Formula  Symmetry  System  experiment  Theory  Remark  Result
RhCuAl2  P4/mmm  -  -  PBEsol  -  volume 13.0 Å³ per atom
FeN (iron mononitride)  I4/mmm  -  -  PBEsol+DMFT  -  largest lasting moment of a d shell in the paramagnet 1.905 μB; largest instantaneous moment of a d shell 2.463 μB; mass enhancement of the quasiparticles 4.044
AlB3N4  P-43m  16 GPa  -  PBEsol  -  computed smallest direct gap 3.432 eV
Ca3GaO  Pm-3m  +1.6% biaxial strain in the (001) plane  -  PBEsol  doubtful: the k-mesh, or the interpolation on it, may be too coarse; without LO-TO splitting  highest zone-center phonon 330 cm⁻¹
C3H12GaN  R3m  -  -  DD-r²SCANH  -  computed smallest direct gap 9.184 eV
Al4P2AsSb  R3m  -  -  r2SCAN  -  volume 23.2 Å³ per atom
MgIn2SnAs4  I-42m  1 GPa  -  r2SCAN  -  computed smallest direct gap 0.688 eV
In2AlNP2  P3m1  -  -  HSE06  -  bulk modulus 90 GPa
Lu2S2Te  Immm  -  -  PBEsol  -  formation energy -1.80 eV per atom
RbCs2OCl  P4/mbm  -  -  PBEsol  doubtful  hole mass (harmonic mean over directions) 1.153 m_e
TaCoGe  P4/nmm  under uniaxial strain of +0.75% in the [001] direction  -  SevenNet-l3i5 (machine-learned potential)  -  volume 14.5 Å³ per atom
Sc2ZnGeO6  R3  -  -  rigid-ion Morse (force field)  -  shear modulus (Hill average) 90.84 GPa; Young's modulus (Hill average) 232.1 GPa; elastic constant C11 336.5 GPa; elastic constant C12 134.0 GPa; elastic constant C13 93.74 GPa; elastic constant C33 268.4 GPa
chalcopyrite-type zinc tin antimonide  -  -  band gap 0.4 eV (chalcopyrite, 298 K)  LDA  doubtful: the gap is so narrow that the bands may be crossed or inverted  computed smallest direct gap 0.020 eV
CoPtF6  R-3  +1.6% biaxial strain in (10-10), no Poisson relaxation  -  r²SCAN+rVV10  -  magnetic moment 0.38 μB per atom
Au4SbPBi2  I-4  -  -  MVS  -  density of states within about 0.2 eV of the Fermi level 0.457 states/eV per atom
BSeF  Amm2  -  -  HSE06+D3  -  volume 20.9 Å³ per atom